Al5C3N [No. 194], As_{i}; r2SCAN, against HSE06's band edges; depth of the donor charge transition level from the CBM: 1.00 eV; acceptor ionisation energy (EA − EV): 1.32 eV; ionization energy of the deepest defect level, measured from the nearer band edge: 1.00 eV
bixbyite In2O3, Co_{In}; r2SCAN, against HSE06's band edges; depth of the donor charge transition level from the CBM: 1.12 eV; ionization energy of the deepest defect level, measured from the nearer band edge: 1.12 eV; defect luminescence band maximum: 1.03 eV; classical carrier capture barrier ΔEb: 0.59 eV
CaBaSi [No. 62], H_{i}; r2SCAN, against HSE06's band edges; depth of the donor charge transition level from the CBM: 0.24 eV; ionization energy of the deepest defect level, measured from the nearer band edge: 0.24 eV; acceptor ionisation energy (EA − EV): 0.42 eV; ΔE_form(H_i, q = +1) at the VBM: 0.09 eV
URb2S4 [No. 139], Na_{i}; r2SCAN+rVV10, against HSE06's band edges; depth of the donor charge transition level from the CBM: 0.06 eV; ionization energy of the deepest defect level, measured from the nearer band edge: 0.06 eV
HgZn3S4 [Pmn21], K on Zn's site; r2SCAN, against HSE06's band edges; depth of the donor charge transition level from the CBM: 1.73 eV; acceptor ionisation energy (EA − EV): 0.69 eV; ionization energy of the deepest defect level, measured from the nearer band edge: 0.69 eV
2H-WS2 [P63/mmc], H on S's site; r2SCAN+rVV10, against HSE06's band edges; depth of the donor charge transition level from the CBM: 1.24 eV; acceptor ionisation energy (EA − EV): 1.01 eV; ionization energy of the deepest defect level, measured from the nearer band edge: 0.56 eV
MgCd3O4 [P-43m], interstitial Zn; a hydrogen-like model (on r2SCAN's band mass) (remark: a hydrogen-like estimate); depth of the donor charge transition level from the CBM: 0.03 eV; ionization energy of the deepest defect level, measured from the nearer band edge: 0.12 eV
HgZn3O4 [Pmn21], Tl on Hg's site; a hydrogen-like model (on r2SCAN's band mass) (remark: a hydrogen-like estimate); depth of the donor charge transition level from the CBM: 0.01 eV; ionization energy of the deepest defect level, measured from the nearer band edge: 0.01 eV
CdAg2GeS4 [No. 33], Fe_{Ge}; r2SCAN, against HSE06's band edges; depth of the donor charge transition level from the CBM: 1.59 eV; acceptor ionisation energy (EA − EV): 0.87 eV; ionization energy of the deepest defect level, measured from the nearer band edge: 0.87 eV
Hg2MgS3 [No. 44], Ge_{S}; r2SCAN+rVV10, against HSE06's band edges; depth of the donor charge transition level from the CBM: 0.52 eV; acceptor ionisation energy (EA − EV): 1.42 eV; ionization energy of the deepest defect level, measured from the nearer band edge: 0.67 eV
ordered In0.25Ga0.75N [No. 8], Ir_{In}; r2SCAN, against HSE06's band edges; depth of the donor charge transition level from the CBM: 0.18 eV; ionization energy of the deepest defect level, measured from the nearer band edge: 0.89 eV
BiLuO4 [No. 125], F_{i}; r2SCAN, against HSE06's band edges; depth of the donor charge transition level from the CBM: 0.28 eV; acceptor ionisation energy (EA − EV): 1.73 eV; ionization energy of the deepest defect level, measured from the nearer band edge: 0.81 eV